* SrNiPdIn5 [Imm2]: r²SCAN E_form -0.44 eV/atom
* Na3MgIn3I8 [R-3m]: r2SCAN+rVV10 E_form -0.99 eV/atom
* monazite-type O4PrV: r²SCAN E_form -3.21 eV/atom
* BiSb [R-3m]: r2SCAN+rVV10 E_form 0.01 eV/atom
* PdAgSn4 [P4/mmm]: r²SCAN E_form -0.10 eV/atom
* HgH2P4O12 [P21/c]: r²SCAN E_form -1.89 eV/atom
* YBi3Cr4O12 [Pm]: r2SCAN+U E_form -2.19 eV/atom
* Al2O6VZn [C2/c, #15]: r2SCAN+U E_form -2.72 eV/atom